When CuHg2GaSe4 (Fmm2) is calculated with DFT (r2SCAN), the density is 6.912 g/cm³ and the mean distance to the nearest neighbour is 2.494 Å.
When Cu4Ca2SiGeS8 (Amm2) is calculated with DFT (r2SCAN), the density is 3.604 g/cm³, the mean distance to the nearest neighbour is 2.275 Å, the lattice constant a is 8.282 Å, the lattice constant b is 8.435 Å, the lattice constant c is 9.121 Å and the mean distance from the Ca site to its 4 nearest neighbours is 2.760 Å.
When CaUSi4 (C2/c) is calculated with DFT (PBEsol), the density is 5.873 g/cm³, the mean distance to the nearest neighbour is 2.541 Å, the lattice constant a is 7.964 Å, the lattice constant b is 7.965 Å, the lattice constant c is 14.45 Å and the β of the conventional cell is 105.5 °.
When WSe2 (hexagonal, P63/mmc) at ambient pressure is measured, the density is 9.2 g/cm³ (298 K). We ran r2SCAN+rVV10 on WSe2 (Pmn21) (at 8 GPa) and found that its density is 9.989 g/cm³, its mean distance to the nearest neighbour is 2.518 Å and its shortest distance from W to another atom is 2.488 Å.
When PtReS4 (C2/m) is calculated with r2SCAN+rVV10, the density is 7.710 g/cm³, the mean distance to the nearest neighbour is 2.388 Å, the lattice constant a is 12.01 Å, the lattice constant b is 3.344 Å, the lattice constant c is 6.279 Å and the β of the conventional cell is 119.5 °.
We ran DFT (r2SCAN) on Cr7Ge (Pm-3) and found that its density is 7.778 g/cm³, its mean distance to the nearest neighbour is 2.311 Å, its lattice constant a is 4.534 Å and its mean distance from the Cr site to its first shell of neighbours is 2.621 Å.
We ran hybrid DFT (HSE06) on GaAsAl4N2P4 (Cm) and found that its density is 3.232 g/cm³, its mean distance to the nearest neighbour is 2.044 Å, its lattice constant a is 6.181 Å, its lattice constant b is 10.72 Å, its lattice constant c is 6.473 Å and its β of the conventional cell is 104.3 °.
We ran DFT (r2SCAN) on HgBe3S3Se (Pmm2) and found that its density is 4.742 g/cm³, its mean distance to the nearest neighbour is 2.199 Å, its lattice constant a is 3.619 Å, its lattice constant b is 3.620 Å, its lattice constant c is 10.77 Å and its mean distance from the Hg site to its 4 nearest neighbours is 2.540 Å.
When Fe6Cu3PdRu2 (P4/mmm) is calculated with DFT (PBEsol), the density is 9.719 g/cm³, the mean distance to the nearest neighbour is 2.532 Å, the lattice constant a is 2.579 Å, the lattice constant c is 21.43 Å and the mean distance from the Ru site to its 12 nearest neighbours is 2.559 Å.
When LaSb (P4/mmm) is calculated with DFT (r2SCAN), the density is 7.099 g/cm³, the mean distance to the nearest neighbour is 3.437 Å, the lattice constant a is 4.205 Å, the lattice constant c is 3.448 Å and the shortest distance from La to another atom is 3.437 Å.
We ran rVV10 on C4H2N2Se4 (P21/c) (pressurized to 4.5 GPa) and found that its density is 3.944 g/cm³, its mean distance to the nearest neighbour is 1.421 Å and its mean distance from the Se site to its first shell of neighbours is 1.862 Å.
We ran DFT (r2SCAN) on cubic Ti3Sb ((001) in-plane biaxial strain of -2.4%) and found that its density is 6.441 g/cm³, its mean distance to the nearest neighbour is 2.625 Å, its shortest distance from Ti to its first shell of neighbours is 2.501 Å, its longest distance from Ti to its first shell of neighbours is 3.217 Å and its strain normal to the (001) plane is 1.738 %.
When La3LuPt4Sn2 (Amm2) is calculated with DFT (PBEsol), the density is 11.61 g/cm³, the mean distance to the nearest neighbour is 2.871 Å, the lattice constant a is 3.773 Å, the lattice constant b is 11.09 Å, the lattice constant c is 11.01 Å and the mean distance from the Pt site to its first shell of neighbours is 2.982 Å.
When RuPt4NiSi4 (Amm2) is calculated with DFT (r2SCAN), the density is 12.25 g/cm³, the mean distance to the nearest neighbour is 2.436 Å, the lattice constant a is 7.348 Å, the lattice constant b is 3.191 Å, the lattice constant c is 12.17 Å and the mean distance from the Si site to its first shell of neighbours is 2.489 Å.
When HfZrTaO6 (I4mm) is calculated with DFT (r2SCAN), the density is 9.487 g/cm³, the mean distance to the nearest neighbour is 2.164 Å, the lattice constant a is 3.572 Å, the lattice constant c is 15.00 Å and the mean distance from the Ta site to its 8 nearest neighbours is 2.153 Å.
We ran DFT (r2SCAN) on TiSiO4 (I-4m2) and found that its density is 3.854 g/cm³, its mean distance to the nearest neighbour is 1.795 Å, its lattice constant a is 3.602 Å, its lattice constant c is 9.296 Å and its mean distance from the Si site to its 6 nearest neighbours is 1.798 Å.
When Ni3Ir (Immm) is calculated with DFT (r2SCAN), the density is 13.21 g/cm³, the mean distance to the nearest neighbour is 2.436 Å, the lattice constant a is 2.662 Å, the lattice constant b is 4.196 Å, the lattice constant c is 8.287 Å and the mean distance from the Ni site to its first shell of neighbours is 2.596 Å.
We ran hybrid DFT (HSE06) on NiMn2NbO6 (P1) and found that its density is 5.459 g/cm³, its mean distance to the nearest neighbour is 1.940 Å, its lattice constant a is 5.080 Å, its lattice constant b is 5.152 Å, its lattice constant c is 5.503 Å and its mean distance from the Ni site to its 6 nearest neighbours is 2.116 Å.
When CoNi3PtGe (P3m1) is calculated with DFT (PBEsol), the density is 11.87 g/cm³, the mean distance to the nearest neighbour is 2.385 Å, the lattice constant a is 4.019 Å, the lattice constant c is 5.028 Å and the mean distance from the Pt site to its 11 nearest neighbours is 2.607 Å.
When BeSiAs2 (Amm2) is calculated with DFT (r2SCAN), the density is 4.077 g/cm³, the mean distance to the nearest neighbour is 2.276 Å, the lattice constant a is 7.564 Å, the lattice constant b is 7.558 Å, the lattice constant c is 10.65 Å and the mean distance from the As site to its 4 nearest neighbours is 2.320 Å.
When TiFeSb (P63mc) is calculated with DFT (PBEsol), the density is 7.758 g/cm³, the mean distance to the nearest neighbour is 2.534 Å, the lattice constant a is 4.190 Å, the lattice constant c is 6.347 Å and the mean distance from the Ti site to its 14 nearest neighbours is 2.957 Å.
We ran DFT (r2SCAN) on Ta4NbV3Fe4 (P2/m) and found that its density is 11.71 g/cm³, its mean distance to the nearest neighbour is 2.528 Å, its lattice constant a is 4.945 Å, its lattice constant b is 5.077 Å, its lattice constant c is 6.737 Å and its β of the conventional cell is 90.15 °.
When NbW2 (Fd-3m) is calculated with DFT (r2SCAN), the density is 14.60 g/cm³, the mean distance to the nearest neighbour is 2.798 Å, the lattice constant a is 7.484 Å and the mean distance from the Nb site to its 16 nearest neighbours is 3.137 Å.
In the lab, Hg2GeSe4 (tetragonal, low-temperature modification, I-4) shows a density of 7.179 g/cm³ (calculated from X-ray cell). When Hg2GeSe4 (I-42m) is calculated with hybrid DFT (HSE06), the density is 6.458 g/cm³, the mean distance to the nearest neighbour is 2.456 Å, the lattice constant a is 6.131 Å, the lattice constant c is 10.80 Å and the mean distance from the Se site to its 3 nearest neighbours is 2.574 Å.
We ran DFT (PBEsol) on Al5Sn2 (C2/m) and found that its density is 4.471 g/cm³, its mean distance to the nearest neighbour is 2.850 Å, its lattice constant a is 10.21 Å, its lattice constant b is 3.985 Å, its lattice constant c is 7.162 Å and its β of the conventional cell is 108.4 °.
When Sn4GaS8 (F-43m) is calculated with DFT (r2SCAN), the density is 4.324 g/cm³, the mean distance to the nearest neighbour is 2.489 Å, the lattice constant a is 10.72 Å and the mean distance from the Sn site to its 6 nearest neighbours is 2.671 Å.
We ran DFT (PBEsol) on Mn2TaNbO8 (P2) and found that its density is 6.609 g/cm³, its mean distance to the nearest neighbour is 1.907 Å, its lattice constant a is 4.591 Å, its lattice constant b is 5.492 Å, its lattice constant c is 5.108 Å and its β of the conventional cell is 93.40 °.
When NbSi6C3Ge4 (R3m) is calculated with DFT (r2SCAN), the density is 4.201 g/cm³, the mean distance to the nearest neighbour is 2.099 Å, the lattice constant a is 3.554 Å, the lattice constant c is 63.74 Å and the mean distance from the Nb site to its 3 nearest neighbours is 2.146 Å.
We ran DFT (r2SCAN) on In2Hf2O7 (C2/m) and found that its density is 7.027 g/cm³, its mean distance to the nearest neighbour is 1.985 Å, its lattice constant a is 6.760 Å, its lattice constant b is 9.054 Å, its lattice constant c is 5.475 Å and its β of the conventional cell is 99.83 °.
We ran r2SCAN+D3(BJ) on CuSn3Zn2O6 (Cmm2) and found that its density is 5.259 g/cm³, its mean distance to the nearest neighbour is 2.020 Å, its lattice constant a is 5.422 Å, its lattice constant b is 16.23 Å, its lattice constant c is 4.639 Å and its mean distance from the Cu site to its 4 nearest neighbours is 1.940 Å.
When MgAg2GeTe4 (P1) is calculated with hybrid DFT (HSE06), the density is 5.328 g/cm³, the mean distance to the nearest neighbour is 2.668 Å, the lattice constant a is 7.744 Å, the lattice constant b is 7.772 Å and the lattice constant c is 9.014 Å.
We ran DFT (r2SCAN) on Pb2ZnSSe2 (Cmc21) and found that its density is 6.677 g/cm³, its mean distance to the nearest neighbour is 2.524 Å, its lattice constant a is 16.76 Å, its lattice constant b is 6.338 Å, its lattice constant c is 6.271 Å and its mean distance from the Pb site to its 4 nearest neighbours is 2.986 Å.